| formula | space group | functional | density [g/cm³] | energy above competing phases [meV/atom] | cohesive energy [eV/atom] | states at Fermi level [per eV per atom] |
|---|---|---|---|---|---|---|
| La<sub>2</sub>Co<sub>2</sub>Te | P6<sub>3</sub>/mmc, #194 | DFT-r2SCAN | 6.77 | 60 | 4.62 | 0.40 |